We ran LAK + a wind-force scattering model on the vacancy-mediated jump of one In solute atom into an adjacent vacant Ir site in Ir (iridium) in Fm-3m, cubic (2.72 Å hop along (0, 0.5, 0.5) in fractional coordinates) (remark: the same calculation in r2SCAN missed its lab check; its sign is often wrong in transition metals) and found that its electromigration wind-force coefficient K, Z*_wind × ρ, with j parallel to the jump vector (negative = force in the direction of electron flow) is 46 micro-ohm cm.
We ran PBEsol + a wind-force scattering model on the jump of one matrix silicon atom into an adjacent vacant silicon site in CaSi2 (calcium disilicide) in R-3m, rhombohedral (2.38 Å hop between symmetry-equivalent Si sites (Wyckoff 6c, shortest bond Si–Si 2.38 Å), jump vector (-0.33, 0.33, 0.03) in fractional coordinates) (remark: the same calculation in r2SCAN missed its lab check; may be far off, as the crystal has few carriers) and found that its electromigration wind-force coefficient K, Z*_wind × ρ, with j parallel to the jump vector (negative = force in the direction of electron flow) is -679 micro-ohm cm.
When the jump of one matrix titanium atom into an adjacent vacant titanium site in Al2Ti intermetallic in Cmmm, orthorhombic (migration vector (1, 0, 0) in lattice coordinates, length 3.92 Å, a < b setting) is calculated with RPBE + a wind-force scattering model (remark: the same calculation in r2SCAN missed its lab check; its sign is often wrong in transition metals), the electromigration wind-force coefficient K, Z*_wind × ρ, with j parallel to the jump vector (negative = force in the direction of electron flow) is -235 micro-ohm cm.
We ran PBEsol + a wind-force scattering model on the vacancy-mediated jump of one Rh solute atom into an adjacent vacant Mo site in Mo (molybdenum) in Im-3m, cubic (2.73 Å hop along (0.5, 0.5, 0.5) in fractional coordinates) (remark: the same calculation in r2SCAN missed its lab check; its sign is often wrong in transition metals) and found that its electromigration wind-force coefficient K, Z*_wind × ρ, with j parallel to the jump vector (negative = force in the direction of electron flow) is -202 micro-ohm cm.
We ran PBEsol + a wind-force scattering model on the vacancy-mediated jump of one Ti solute atom into an adjacent vacant Ru site in Ru (ruthenium metal) in P6_3/mmc, hexagonal (2.7 Å hop along (1, 1, 0) in fractional coordinates) (remark: the same calculation in r2SCAN missed its lab check; its sign is often wrong in transition metals) and found that its electromigration wind-force coefficient K, Z*_wind × ρ, with j parallel to the jump vector (negative = force in the direction of electron flow) is 72 micro-ohm cm.
When the jump of one host Li atom into a neighboring Li vacancy in LiAl in Fd-3m (2.75 Å jump with fractional vector -0.25, 0.25, 0.25) is calculated with LAK + a wind-force scattering model (remark: the same calculation in r2SCAN missed its lab check; may be far off, as the crystal has few carriers; the calculated sign isn't robust), the electromigration wind-force coefficient K, Z*_wind × ρ, with j parallel to the jump vector (negative = force in the direction of electron flow) is -23 micro-ohm cm.
When the vacancy-mediated jump of one Sb solute atom into an adjacent vacant Al site in Al (aluminum) in Fm-3m, cubic (2.83 Å hop along (0, 0.5, 0.5) in fractional coordinates) is calculated with PBEsol + a wind-force scattering model (remark: the same calculation in r2SCAN missed its lab check), the electromigration wind-force coefficient K, Z*_wind × ρ, with j parallel to the jump vector (negative = force in the direction of electron flow) is -306 micro-ohm cm.
We ran r2SCAN + a wind-force scattering model on the jump of one host Rh atom into a neighboring Rh vacancy in Rh2Si in Pnma (2.77 Å jump with fractional vector 0.32, -0.5, 0.13, from the 4c Rh site whose nearest neighbor is Si at 2.47 Å to the 4c Rh site whose nearest neighbor is Si at 2.39 Å) (remark: this method missed its lab check; its sign is often wrong in transition metals) and found that its electromigration wind-force coefficient K, Z*_wind × ρ, with j parallel to the jump vector (negative = force in the direction of electron flow) is -251 micro-ohm cm, its electron-wind parameter K (Z*w ρ) for I ∥ a, counted negative when the wind drives the atom along the electron flow is -83 micro-ohm cm and its effective wind charge number times resistivity, K, current along the b axis (negative if the atom is pushed with the electrons) is -367 micro-ohm cm.
We ran RPBE + a wind-force scattering model on the jump of one host Si atom into a neighboring Si vacancy in PtSi in Pnma (3.41 Å jump with fractional vector -0.5, 0, 0.33) (remark: the same calculation in r2SCAN missed its lab check; the crystal distorts easily, so it may depend on the cell; its sign is often wrong in transition metals) and found that its electromigration wind-force coefficient K, Z*_wind × ρ, with j parallel to the jump vector (negative = force in the direction of electron flow) is -41 micro-ohm cm.
When the jump of one matrix aluminum atom into an adjacent vacant aluminum site in Al3Ti (titanium trialuminide) in I4/mmm, tetragonal (D0_22 phase, 2.87 Å hop of Al from Wyckoff position 2b to Wyckoff position 4d, jump vector (0, -0.5, -0.25) in fractional coordinates) is calculated with r2SCAN + a wind-force scattering model (remark: this method missed its lab check; the scattering model may not suit this case; its sign is often wrong in transition metals), the electromigration wind-force coefficient K, Z*_wind × ρ, with j parallel to the jump vector (negative = force in the direction of electron flow) is -269 micro-ohm cm, the electron-wind coefficient K = Z*_wind ρ for current along c (negative for a push along the electron flow) is -272 micro-ohm cm and the wind-force coefficient K, product of the wind effective valence and the resistivity, with current normal to the c axis (negative = pushed with the electron flow) is -266 micro-ohm cm.
We ran r2SCAN + a wind-force scattering model on the jump of one host Al atom into a neighboring Al vacancy in Al3Zr in I4/mmm (2.83 Å jump with fractional vector -0.5, -0.5, 0, from the 4d Al site to an equivalent one, D023 structure) (remark: this method missed its lab check; its sign is often wrong in transition metals) and found that its electromigration wind-force coefficient K, Z*_wind × ρ, with j parallel to the jump vector (negative = force in the direction of electron flow) is -49 micro-ohm cm.
We ran PBEsol + a wind-force scattering model on the vacancy-mediated jump of one In solute atom into an adjacent vacant Cu site in Cu (copper) in Fm-3m, cubic (2.53 Å hop along (0, 0.5, 0.5) in fractional coordinates) (remark: the same calculation in r2SCAN missed its lab check) and found that its electromigration wind-force coefficient K, Z*_wind × ρ, with j parallel to the jump vector (negative = force in the direction of electron flow) is -96 micro-ohm cm.
We ran PBEsol + a wind-force scattering model on the jump of one matrix tantalum atom into an adjacent vacant tantalum site in Ta2Si (ditantalum silicide) in I4/mcm, tetragonal (2.85 Å hop along (0.33, -0.33, 0) in fractional coordinates) (remark: the same calculation in r2SCAN missed its lab check; its sign is often wrong in transition metals) and found that its electromigration wind-force coefficient K, Z*_wind × ρ, with j parallel to the jump vector (negative = force in the direction of electron flow) is 250 micro-ohm cm.
When the vacancy-mediated jump of one Hf solute atom into an adjacent vacant W site in W (tungsten) in Im-3m, cubic (2.74 Å hop along (0.5, 0.5, 0.5) in fractional coordinates) is calculated with LAK + a wind-force scattering model (remark: the same calculation in r2SCAN missed its lab check; its sign is often wrong in transition metals), the electromigration wind-force coefficient K, Z*_wind × ρ, with j parallel to the jump vector (negative = force in the direction of electron flow) is 37 micro-ohm cm.
We ran PBEsol + a wind-force scattering model on the jump of one host Hf atom into a neighboring Hf vacancy in Hf2Si in I4/mcm (3.3 Å jump with fractional vector -0.31, 0, -0.5) (remark: the same calculation in r2SCAN missed its lab check; its sign is often wrong in transition metals) and found that its electromigration wind-force coefficient K, Z*_wind × ρ, with j parallel to the jump vector (negative = force in the direction of electron flow) is -55 micro-ohm cm.
When the vacancy-mediated jump of one Cu solute atom into an adjacent vacant Nb site in Nb (niobium metal) in Im-3m, cubic (2.86 Å hop along (0.5, 0.5, 0.5) in fractional coordinates) is calculated with PBEsol + a wind-force scattering model (remark: the same calculation in r2SCAN missed its lab check; its sign is often wrong in transition metals), the electromigration wind-force coefficient K, Z*_wind × ρ, with j parallel to the jump vector (negative = force in the direction of electron flow) is 38 micro-ohm cm.
When the jump of one host Sc atom into a neighboring Sc vacancy in Al2Sc in Fd-3m (3.27 Å jump with fractional vector 0.25, 0.25, 0.25) is calculated with r2SCAN + a wind-force scattering model (remark: this method missed its lab check; its sign is often wrong in transition metals), the electromigration wind-force coefficient K, Z*_wind × ρ, with j parallel to the jump vector (negative = force in the direction of electron flow) is -300 micro-ohm cm.
We ran RPBE + a wind-force scattering model on the jump of one matrix tungsten atom into an adjacent vacant tungsten site in W5Si3 (pentatungsten trisilicide) in I4/mcm, tetragonal (W(4b) → W(4b) jump between equivalent sites, d = 2.47 Å, fractional displacement (0, 0, -0.5)) (remark: the same calculation in r2SCAN missed its lab check; its sign is often wrong in transition metals) and found that its electromigration wind-force coefficient K, Z*_wind × ρ, with j parallel to the jump vector (negative = force in the direction of electron flow) is -145 micro-ohm cm.
We ran RPBE + a wind-force scattering model on the jump of one matrix aluminum atom into an adjacent vacant aluminum site in AuAl intermetallic in P2_1/m, monoclinic (jump between equivalent 2e Al sites (nearest neighbor Au at 2.59 Å), distance 3.43 Å, vector (0, -1, 0) in fractional coordinates, β = 92°) (remark: the same calculation in r2SCAN missed its lab check) and found that its electromigration wind-force coefficient K, Z*_wind × ρ, with j parallel to the jump vector (negative = force in the direction of electron flow) is -67 micro-ohm cm.
When the jump of one matrix nickel atom into an adjacent vacant nickel site in Ni2Si (dinickel silicide) in Pnma, orthorhombic (diffusion step of 2.56 Å between Ni sites, from 4c (closest atom Si, 2.32 Å away) to 4c (closest atom Si, 2.29 Å away), displacement -0.13, 0, -0.35 in lattice coordinates) is calculated with r2SCAN + a wind-force scattering model (remark: this method missed its lab check; its sign is often wrong in transition metals), the electromigration wind-force coefficient K, Z*_wind × ρ, with j parallel to the jump vector (negative = force in the direction of electron flow) is -236 micro-ohm cm.
When the jump of one matrix silicon atom into an adjacent vacant silicon site in RuSi (ruthenium monosilicide) in Pm-3m, cubic (2.91 Å hop along (1, 0, 0) in fractional coordinates) is calculated with RPBE + a wind-force scattering model (remark: the same calculation in r2SCAN missed its lab check; the calculated sign isn't robust; its sign is often wrong in transition metals), the electromigration wind-force coefficient K, Z*_wind × ρ, with j parallel to the jump vector (negative = force in the direction of electron flow) is 3 micro-ohm cm.
When the jump of one host Ti atom into a neighboring Ti vacancy in TiSi in Pnma (3.23 Å jump with fractional vector 0.15, 0.5, 0.5) is calculated with r2SCAN + a wind-force scattering model (remark: this method missed its lab check; may be far off, as the crystal has few carriers; its sign is often wrong in transition metals), the electromigration wind-force coefficient K, Z*_wind × ρ, with j parallel to the jump vector (negative = force in the direction of electron flow) is -134 micro-ohm cm, the effective wind charge number times resistivity, K, current along the b axis (negative if the atom is pushed with the electrons) is -147 micro-ohm cm and the electron-wind coefficient K = Z*_wind ρ for current along c (negative for a push along the electron flow) is -85 micro-ohm cm.
We ran PBEsol + a wind-force scattering model on the jump of one matrix silicon atom into an adjacent vacant silicon site in Mo5Si3 (pentamolybdenum trisilicide) in I4/mcm, tetragonal (Si(4a) → equivalent Si(4a), jump distance 2.45 Å, fractional vector (0, 0, -0.5)) (remark: the same calculation in r2SCAN missed its lab check; the calculated sign isn't robust; its sign is often wrong in transition metals) and found that its electromigration wind-force coefficient K, Z*_wind × ρ, with j parallel to the jump vector (negative = force in the direction of electron flow) is 3 micro-ohm cm.
We ran LAK + a wind-force scattering model on the jump of one matrix nickel atom into an adjacent vacant nickel site in Ni5Al3 intermetallic in Cmmm, orthorhombic (2.6 Å hop from Ni 2a to Ni 4h, jump vector (0.28, 0, 0.5) in fractional coordinates, a < b) (remark: the same calculation in r2SCAN missed its lab check; its sign is often wrong in transition metals) and found that its electromigration wind-force coefficient K, Z*_wind × ρ, with j parallel to the jump vector (negative = force in the direction of electron flow) is -50 micro-ohm cm.
When the jump of one matrix silicon atom into an adjacent vacant silicon site in ruthenium silicide (Ru2Si) in Pnma, orthorhombic (3.47 Å hop along (-0.5, 0, -0.3) in fractional coordinates) is calculated with r2SCAN + a wind-force scattering model (remark: this method missed its lab check; its sign is often wrong in transition metals), the electromigration wind-force coefficient K, Z*_wind × ρ, with j parallel to the jump vector (negative = force in the direction of electron flow) is 135 micro-ohm cm, the electron-wind parameter K (Z*w ρ) for I ∥ a, counted negative when the wind drives the atom along the electron flow is 88 micro-ohm cm and the electron-wind coefficient K = Z*_wind ρ for current along c (negative for a push along the electron flow) is 199 micro-ohm cm.
When the vacancy-mediated jump of one Si solute atom into an adjacent vacant Rh site in Rh (metallic rhodium) in Fm-3m, cubic (2.69 Å hop along (0, 0.5, 0.5) in fractional coordinates) is calculated with r2SCAN + a wind-force scattering model (remark: this method missed its lab check; its sign is often wrong in transition metals), the electromigration wind-force coefficient K, Z*_wind × ρ, with j parallel to the jump vector (negative = force in the direction of electron flow) is 69 micro-ohm cm.
When the jump of one matrix lanthanum atom into an adjacent vacant lanthanum site in LaSi2 (lanthanum disilicide) in I4_1/amd, tetragonal (4.07 Å hop along (0, -0.5, 0.25) in fractional coordinates) is calculated with LAK + a wind-force scattering model (remark: the same calculation in r2SCAN missed its lab check; its sign is often wrong in transition metals), the electromigration wind-force coefficient K, Z*_wind × ρ, with j parallel to the jump vector (negative = force in the direction of electron flow) is -115 micro-ohm cm.
We ran r2SCAN + a wind-force scattering model on the jump of one matrix aluminum atom into an adjacent vacant aluminum site in HfAl intermetallic in Cmcm, orthorhombic (4.18 Å hop along (1, 0.14, 0.5) in fractional coordinates) (remark: this method missed its lab check; another atom leaves its site on the way; its sign is often wrong in transition metals) and found that its electromigration wind-force coefficient K, Z*_wind × ρ, with j parallel to the jump vector (negative = force in the direction of electron flow) is -44 micro-ohm cm, its electron-wind parameter K (Z*w ρ) for I ∥ a, counted negative when the wind drives the atom along the electron flow is 15 micro-ohm cm and its electron-wind coefficient K = Z*_wind ρ for current along c (negative for a push along the electron flow) is -138 micro-ohm cm.
When the jump of one host Zr atom into a neighboring Zr vacancy in Zr4Al3 in P6/mmm (3.4 Å jump with fractional vector 0.33, 0.67, 0.24, from the 2e Zr site to the 2d Zr site) is calculated with LAK + a wind-force scattering model (remark: the same calculation in r2SCAN missed its lab check; the calculated sign isn't robust; its sign is often wrong in transition metals), the electromigration wind-force coefficient K, Z*_wind × ρ, with j parallel to the jump vector (negative = force in the direction of electron flow) is 13 micro-ohm cm.
We ran PBEsol + a wind-force scattering model on the jump of one matrix molybdenum atom into an adjacent vacant molybdenum site in Al8Mo3 intermetallic in C2/m, monoclinic (3.63 Å hop between equivalent Mo(4i) sites, fractional vector (0, -1, 0), β = 101°) (remark: the same calculation in r2SCAN missed its lab check; the scattering model may not suit this case; may be far off, as the crystal has few carriers; the calculated sign isn't robust; its sign is often wrong in transition metals) and found that its electromigration wind-force coefficient K, Z*_wind × ρ, with j parallel to the jump vector (negative = force in the direction of electron flow) is 464 micro-ohm cm.
We ran r2SCAN + a wind-force scattering model on the vacancy-mediated jump of one Mg solute atom into an adjacent vacant Ag site in Ag (elemental silver) in Fm-3m, cubic (2.9 Å hop along (0, 0.5, 0.5) in fractional coordinates) (remark: this method missed its lab check) and found that its electromigration wind-force coefficient K, Z*_wind × ρ, with j parallel to the jump vector (negative = force in the direction of electron flow) is -56 micro-ohm cm.
When the jump of one host Si atom into a neighboring Si vacancy in NiSi2 in Fm-3m (2.69 Å jump with fractional vector 0, 0, 0.5) is calculated with LAK + a wind-force scattering model (remark: the same calculation in r2SCAN missed its lab check; the real crystal may never be dilute in its defects; its sign is often wrong in transition metals), the electromigration wind-force coefficient K, Z*_wind × ρ, with j parallel to the jump vector (negative = force in the direction of electron flow) is -68 micro-ohm cm.